Simulation summary

zinc-blende BePo by r2SCAN → lattice thermal conductivity along the a axis at room temperature from the Boltzmann transport equation with r2SCAN 49.22 W/m-K, component of the lattice thermal conductivity tensor along b at room temperature (DFT-r2SCAN, BTE) 49.22 W/m-K, lattice thermal conductivity along the c axis at room temperature (BTE, r2SCAN) 49.22 W/m-K, thermal-conductivity-weighted median phonon mean free path at room temperature from r2SCAN BTE calculations 153.1 nm, isotropic average of the lattice thermal conductivity tensor at room temperature without isotopic disorder (phonon Boltzmann equation, r2SCAN meta-GGA) 49.22 W/m-K, four-phonon contribution to the total scattering rate of heat-carrying phonons at room temperature (BTE, r2SCAN) 12.0 %
ilmenite-type CaSnO3 by r²SCANh → static dielectric constant 9.8 [expt.: CaSnO3 (Pnma): static permittivity = 14 (ceramic)]
scandium indium selenide (ScInSe3) (Cmc21, #36), (0 1 0) slab by r²SCAN+rVV10 → specific surface energy 0.13 J/m^2
potassium zinc fluoride (K4ZnF6) (R-3c, #167) by r2SCAN → ΔH_f -2.88 eV atom⁻¹
MnPd4Au3 (I4/mmm), (114) surface by r2SCAN → specific surface energy 1.28 J/m^2
Sr6YGa(BO3)6 (R-3, #148) by harmonic phonons in HSE06 (as a correction to r²SCAN's) → average vibrational frequency calculated with the HSE06 hybrid functional 475 cm⁻¹, ZPE (HSE06) 88.3 meV per atom, minimum phonon frequency over cell-doubling q-points from HSE06 (negative values denote imaginary frequencies) 65 cm⁻¹, upper limit of the phonon spectrum calculated with HSE06 1380 cm⁻¹, HSE06 rms displacement of Sr along one axis at 0 K 0.0412 Å, ⟨F⟩_Sr (HSE06) 110.1 N/m
U-Os-Ga compound UOsGa3 (Pnma, #62) by r2SCAN → calculated density 11.23 g/cm³, formation energy with respect to competing phases 130 meV per atom, cohesive energy 4.72 eV atom⁻¹, DOS(E_F) 0.44 per eV per atom
10H-SiC (P3m1, #156) by r2SCAN → lattice thermal conductivity along the a axis at room temperature from the Boltzmann transport equation with r2SCAN 386.00 W/m-K, component of the lattice thermal conductivity tensor along b at room temperature (DFT-r2SCAN, BTE) 386.00 W/m-K, lattice thermal conductivity along the c axis at room temperature (BTE, r2SCAN) 264.60 W/m-K, thermal-conductivity-weighted median phonon mean free path at room temperature from r2SCAN BTE calculations 638.3 nm, isotropic average of the lattice thermal conductivity tensor at room temperature without isotopic disorder (phonon Boltzmann equation, r2SCAN meta-GGA) 388.89 W/m-K, four-phonon contribution to the total scattering rate of heat-carrying phonons at room temperature (BTE, r2SCAN) 1.1 % [expt.: SiC (6H, P63mc): thermal conductivity = 4.9 W/(cm K) (single crystal, in the basal plane, 300 K, n-type, N impurity 1e17 per cm3, longitudinal heat flow), thermal conductivity = 273 W/(m K) (single crystal, along c, 300 K, semi-insulating)]
erbium beryllium sulfide (Er6BeS5) (C2/m, #12), (1 0 -1) slab by r2SCAN → specific surface energy 0.84 J/m^2
Ba2TeF2 (I4/mmm, #139) by r2SCAN → calculated density 5.43 g/cm³, formation energy with respect to competing phases -5 meV per atom, cohesive energy 4.98 eV atom⁻¹
La3Lu2Ga3O12 garnet by TASK → calculated E_g,dir^TASK − E_g,fund^TASK 0.00 eV
Ag2CdSnSeS3 (Pc) by TASK → calculated E_g,dir^TASK − E_g,fund^TASK 0.00 eV